Computed values

We ran r2SCAN+rVV10 on a surface O atom (bonded to 2 H and Hf; donating an H bond to Cl, donating an H bond to O; 1.1 Å below the adsorbate-free surface's top heavy atom) beside intact adsorbed MoOCl4 on amorphous HfO2 with a surface OH density of 6.7 nm⁻² (coverage = 0.84/nm2) (remark: one small patch, and a learned potential made the glass; at best metastable, as a reacted form is lower; a bond of the surface opens) and found that its smallest bonded O–H distance is 0.99 Å, its largest bond length d(O–H) is 1.01 Å, its O-Hf bond distance is 2.13 Å, its H-to-acceptor separation in the H bond donated to oxygen is 1.61 Å and its H-to-acceptor separation in the H bond donated to chlorine is 1.96 Å.